DFT results

| formula | symmetry | case | method | density of states within about 0.4 eV of the Fermi level [states/eV per atom] |
|---|---|---|---|---|
| LaCu2BiO2Te2 | P4mm | neutral Te-on-Cu antisite, 32-atom cell | PBEsol | 0.064 |